crystal  space group  system  theory  remark  result
tetragonal Mn2Fe4MgZnN2  #139  -  PET-OMat-S (machine-learned potential)  -  formation enthalpy -0.16 eV/atom
monoclinic Se2Cl  #12  antimony dopant on a selenium site (3-fold site), 1 in 24  PET-MAD-S 1.6+D3(BJ) (machine-learned potential)  -  substitutional energy -0.68 eV
Cd4HgS3Se2  Cm  Cu substituting for Cd (next to 4 Se), 1 in 12  mBEEF  doubtful: it includes the strain energy of another functional's geometry  substitutional energy 1.62 eV
triclinic WMo3Se3Te5  #1  antimony dopant on a tellurium site (site 2 of 5), 1 in 10  DFT-HSE06  -  calculated max. energy gap near EF 0.669 eV; calculated HOMO-LUMO energy gap ΔEHL 0.000 eV
tetragonal PtPd8 intermetallic  #139  -  PET-OMAD-S (machine-learned potential)  -  lowest optical phonon frequency at Γ (imaginary shown as negative) 116.2 cm-1
orthorhombic scandium tungsten bismuth oxide Sc2WBiO8 (010)  #65  6.9 Å film  r2SCAN+rVV10  -  N(E) within ~0.2 eV of EF 0.137 states/eV per atom
Ta4NbMo3  Pmmm  neutral Nb vacancy, 32-atom cell  DFT-r2SCAN  -  N(E) within ~0.4 eV of EF 0.924 states/eV per atom
SrPt2SnAs  P21/m  -  DFT-HSE06  doubtful: it includes the strain energy of another functional's geometry  formation enthalpy -0.89 eV/atom